First-principles data

r2SCAN-D4//ωB97X-D3(BJ) gives the gas-phase ion-pair formation e⁻ + BCl2(OMe) → BCl(OMe)⁺ + Cl⁻ + e⁻ (remark: not checked against measurements) a 0 K thermochemical limit for the reaction of 8.19 eV. LAK on r2SCAN geometries predicts that an O atom (bonded to 1 In and 2 Ga; 2.86 Å from the defect) at an O vacancy holding one H (charge -1; as H on metal; the missing O was bonded to 2 In, 1 Ga and 1 Zn; nearest metals In at 1.5 Å, In at 1.8 Å, In at 2.6 Å, In at 2.8 Å and Ga at 3.4 Å) in amorphous oxide with a metal composition of In:Ga:Zn = 2:3:1 (remark: such values missed their lab check; a learned potential made the glass; metals trap two of the electrons, and in HSE06 such forms are almost never as stable as charge +1) has a ¹⁷O NMR quadrupolar coupling parameter C_Q of 4.24 MHz. HISS gives an interstitial O₂ molecule in a-InGaZnO of composition In:Ga:Zn = 2:1:1 (at a site beside a void where it rests at charge 0 as a triplet O2 molecule, with O bonded to In at 2.43 Å, and O bonded to no metal, Fermi level at the conduction band minimum, against O2 gas) (remark: a learned potential made the glass; not checked against measurements, and a related check on crystals missed; without dispersion; one site in one model) a formation energy in charge state 0 of 0.96 eV, a formation energy in charge state -1 of -0.38 eV and a formation energy in charge state -2 of -0.97 eV. harmonic transition-state theory on r2SCAN+rVV10//rev-vdW-DF2 gives MoO₂Cl₂* → MoO₂Cl* + Cl* on Mo(110) precovered with 7.1 CH₃/nm² (1.12 nm² cell) (remark: the same calculation in rev-vdW-DF2 missed its lab check on clean surfaces' barriers; the layer rearranges into a higher form than its reference, and a lower one may exist; may be too fast, as any rise to the separated fragments isn't counted) a decadic logarithm of the forward rate coefficient in s⁻¹ at 200 °C of 10.8, a decadic logarithm of the forward rate coefficient in s⁻¹ at 300 °C of 11.1, a decadic logarithm of the forward rate coefficient in s⁻¹ at 400 °C of 11.4 and a log10 of the reactive sticking coefficient at 300 °C, neglecting site blocking by the layer of 0.0. rev-vdW-DF2 predicts that the band of the antisymmetric Hf-Cl stretch of Cl bonded to Hf (2 modes per cell) at the reacting site after the step Si-H* + HfCl4 → Si-HfCl3* + HCl on Si0.5Ge0.5(100)-(2×1), with one H on each dimer atom (1.2 nm² cell) (remark: one random arrangement of the alloy; the product may have lower forms) has a mean bond distance of the stretching bonds of 2.314 angstrom. r2SCAN+rVV10 predicts that the reaction RuCp2 → Ru(C5H5)* + C5H5* (dissociative adsorption) on Ru(0001), with a quarter layer of O in hcp hollows (2×2) (1.01 nm² cell) (remark: not checked against measurements) has an adsorption energy prior to reaction, negative for binding of -1.10 eV, an energy of reaction, from isolated reactants to product of -1.01 eV and a best-site reaction energy, separated reactants to product (best of the sites found) of -2.25 eV. r2SCAN molecular dynamics gives a recoiling O atom in disilicon dinitride oxide (Si₂N₂O) (sinoite structure, axes c < b < a, bonded to 2 Si, 200-atom cell at 0 K, kicked about 3° off [0-10], 100° from pointing at a bonded neighbour) (remark: not checked against measurements) a stored defect energy after relaxation (13.1 eV PKA) of 7.42 eV and a stored defect energy after relaxation (14.3 eV PKA) of 7.41 eV. transition-state theory on HSE06-D3(BJ)//r2SCAN+rVV10 predicts that the reaction BuSH → SBu* + H* (by S-H scission, opening one of the surface's Si-Si bonds; BuSH = butanethiol) on Si(100)-(2×1):Cl with one Cl per dimer atom (1.18 nm² cell, gas at 10 Pa) (remark: r2SCAN+rVV10 missed its lab check on sticking probabilities; the product can fall back, so it assumes a further step that takes 1 s; with estimated vibrations) has a log10 of the net turnover frequency in s⁻¹ at 150 °C, neglecting competing reactions of -15.2, a log10 of the net turnover frequency in s⁻¹ at 250 °C, neglecting competing reactions of -14.6, a log10 of the net turnover frequency in s⁻¹ at 350 °C, neglecting competing reactions of -14.6 and a log10 of the net turnover frequency in s⁻¹ at 450 °C, neglecting competing reactions of -14.6. r2SCAN+rVV10 gives the reaction Si-C + H2 → Si-H + H-C of one molecule with one Si-C bond in hydrogenated amorphous silicon-carbon alloy (a-SiC:H) with 42 at.% H (model composition Si₄₀C₄₄H₆₀) (at one 1.94 Å bond picked for a low transition state, with the attacked Si bonded to 3 C and 1 Si, and the leaving C to 1 H and 3 Si at angles of 105°, 111° and 112° to the bond) (remark: barely checked against measurements; the glass is a bond-switching model; other bonds change too; probably about 0.2 eV too low, to judge by coupled cluster on molecules) an energy of the transition state with respect to the separated reactants (free molecule and glass) of 2.00 eV and an activation energy relative to the molecule's lowest-energy state next to the bond of 1.25 eV. ωB97M-V//r2SCAN+rVV10 predicts that H2O adsorbed on aminated monoclinic HfO2(001), with 3.8 bridging NH2 and 3.8 bridging OH per nm² (coverage 0.95 per nm², reacted: split into OH (on Hf) and H (on N), 1 O-H bond opened) (remark: not checked against measurements; the surface is metastable, as it has a lower form; other products may be lower) has a reactive adsorption energy from the gas (negative if exothermic) of -1.60 eV. r2SCAN+rVV10 predicts that the reaction Mo(CO)6 → MoC6O6(NH2)* (in which the surface's Si-N bond parts, with what it took from the surface in brackets) at a full inhibitor layer of 1,2,4-triazole (bound by triazole + NH2* → C2H2N3* + NH3; 3.4 per nm²) on a-Si₃N₄ slab terminated by NH₂ (4.3 nm⁻²) and NH (4.3 nm⁻²) (1.16 nm² cell) (remark: not checked against measurements; its edge-sharing tetrahedra may be unusually reactive; one patch of a glass that a learned potential made; the slab has a lower form) has a transition-state energy referenced to the reactants at infinite separation of 1.29 eV, a reaction barrier from the adsorbed state of 1.95 eV, an inhibitor-induced shift in transition-state energy (inhibited minus uninhibited surface, each at its best site) of 0.29 eV and a ΔEr for forming the adsorbed products from the non-interacting reactants of -0.41 eV. scalar-relativistic CCSD(T) predicts that an isolated neutral Xe–Os atom pair (lowest electronic state found, head-on collision, by centre-of-mass energy) (remark: not checked against measurements) has a distance of closest approach r0 at E = 300 eV of 1.024 angstrom, a distance of closest approach r0 at E = 1000 eV of 0.765 angstrom and a distance of closest approach r0 at E = 3000 eV of 0.563 angstrom. PBE0-D3(BJ) gives gaseous Ru(Me-amd)3 (Me-amd: N,N'-dimethylacetamidinato) a dipole moment of 0.06 D, an orbital energy of the HOMO of -4.66 eV, a calculated HOMO-LUMO energy gap of 3.62 eV, a ZPE correction to the electronic energy of 1033.8 kJ/mol, a S° at T = 298 K of 736 J/(mol K) and a harmonic IR peak position of the most intense band of 1582 1/cm. LAK on r2SCAN geometries predicts that an In atom (bonded to 5 O; 3.54 Å from the defect) at interstitial H (charge -1; as a hydroxyl; nearest metals Zn at 2.4 Å, Zn at 2.4 Å, Zn at 2.5 Å, In at 2.8 Å and In at 2.9 Å) in amorphous In-Ga-Zn oxide (In:Ga:Zn = 3:1:2) (remark: such values missed their lab check, which had only other elements; a learned potential made the glass; metals trap two of the electrons, and in HSE06 such forms are almost never as stable as charge +1) has a QCC C_Q for In-115 of 396 MHz. ωB97X-D3(BJ) predicts that gaseous Si(SiH3)Cl⁺ (doublet, cation of: chloro(silyl)silicon) has a Si–Si separation of 2.445 angstrom, a distance from central Si to ligand Cl of 1.975 angstrom and a Cl-Si-Si angle (at the central atom) of 111 degrees. DFT (PBEsol) gives Al-substituted rutile TiO₂ (16-f.u. supercell, 2 Al_Ti, 1 oxygen vacancy) (lowest arrangement found, (101) film clamped to the lattice of MoO2, space group P1) (remark: not checked against measurements; the rutile cell can't hold a distortion that may lower it; for one orientation of the dopants) an elastic strain energy relative to the stress-free state of 90.7 meV per formula unit, a mean in-plane stress σ∥ (tension positive) of 9.6 GPa, a film in-plane strain set through the basal cell parameter (positive in tension) of 5.80 % and an in-plane misfit strain from the c lattice constant (tensile positive) of -5.44 %. a collision-limit estimate on PBE0-D3(BJ) gives the gas-phase reaction Sb(CF3)Cl2 → SbCl2 + CF3 (remark: not checked against measurements) a log10(k∞,max/s⁻¹) at 200 °C of -3.7, a log10(k∞,max/s⁻¹) at 300 °C of 0.2 and a log10(k∞,max/s⁻¹) at 400 °C of 3.0. rev-vdW-DF2 gives Co(CO)₃(NO) adsorbed on the Co/Si-terminated CoSi(100) surface (remark: this method missed its lab check on binding energies; a pose with a barely broken bond is lower; some starts fell apart, so it may be short-lived) a free energy of adsorption with harmonic vibrational contributions at 200 °C and 10 Pa of -0.45 eV, a free energy of adsorption with harmonic vibrational contributions at 300 °C and 10 Pa of -0.14 eV and a free energy of adsorption with harmonic vibrational contributions at 400 °C and 10 Pa of 0.16 eV. PBEsol ΔSCF on HSE06 geometries predicts that a Si atom (bonded to 4 O at 1.58 to 1.74 Å; 2.3 Å from the defect's centre; 2.4 Å into the amorphous SiO2 from the interface) at interstitial H (charge +1; 1.3 Å into the amorphous SiO2 from the interface) in a stack of SiO₂-covered Si(110) (remark: atoms' shifts narrowly missed their lab check; one small model of the interface; the frozen core made Si's shifts 12% too large in test molecules) has a Si 2p binding energy shift with respect to the same atom without the defect of 1.16 eV, an initial-state contribution to the Si 2p core-level shift relative to the same atom without the defect of 1.18 eV and a ΔEB^final(Si 2p), screening term only, vs. the same atom without the defect of -0.02 eV. ωB97M-V/SMD//B3LYP-D4 with 12 explicit outer waters predicts that the aqueous [WO₃F(OH)]²⁻ ion (trigonal bipyramidal, singlet) has a total IAO charge on the outer water molecules of -0.50 e. HISS predicts that an O vacancy adjacent to H in an interstitial position in monoclinic indium gallium zinc oxide (InGaZnO₄) (space group P2/m) (with its cations ordered, on the O site with 1 Ga + 3 In neighbours at a mean 2.15 Å, net spin 0 μB at charge +3 and 1 μB at charge +2, in a metastable form at charge +2) (remark: one charge is never the lowest (negative U); the pair isn't bound at some charges; an unsure charge correction; from an extrapolated curve; such barriers missed their lab check, and real ones can be far lower) has a classical barrier for electron capture at charge state +3 (configuration-coordinate diagram) of 0.01 eV, a non-radiative electron-capture barrier by Marcus theory, starting from charge state +3 of 0.02 eV and a Marcus barrier for hole capture in charge state +2 of 1.36 eV. DFT (PBEsol) gives orthorhombic tricopper germanide (r2SCAN structure, axes a < c < b) a ρ₀λ product along a (constant mean free path approximation) of 8.55 ×10⁻¹⁶ Ω m², a ρ₀λ product along b (constant mean free path approximation) of 9.19 ×10⁻¹⁶ Ω m², a (ρ₀λ)_c, constant mean free path of 11.5 ×10⁻¹⁶ Ω m² and a ρ0λ from the directionally averaged conductivity in the constant-mean-free-path approximation of 9.59 ×10⁻¹⁶ Ω m². r2SCAN-D4//ωB97X-D3(BJ) gives the removal of SiH₃ from gaseous La(SiH₃)₃ to leave La(SiH₃)₂ (remark: not checked against measurements) a BDE(0 K) of 2.16 eV. r2SCAN+rVV10 predicts that a capacitor at V = 0 (film: wurtzite Al₀.₆₇Sc₀.₃₃N (0001), both electrodes: TiN (111) with Ti termination) (8 cation planes thick, ordered alloy with zigzag chains of the rarer cation, rock-salt TiN strained to fit the film, abrupt single-domain model, with 1 N added for each outermost cation at its top interface, polarized toward the top interface) (remark: not checked against measurements; the electrode is strained by up to 5.6%) has a P⊥ (E = 0, mid-film structure, vs. layered hexagonal) of 113.3 μC cm⁻², a D (mid-film) of 117.3 μC cm⁻² and a mid-film strain along the film normal, referenced to bulk with identical in-plane lattice constants of 0.8 %.